Simulation summary

DFT-r2SCAN run on ScNi2Rh in P4/mmm, No. 123 finished: interband ε2 (0.5 eV) = 22, interband ε2 (0.75 eV) = 34, interband ε2 (1 eV) = 42, interband ε2 (1.25 eV) = 33, interband ε2 (1.5 eV) = 22, interband ε2 (2 eV) = 25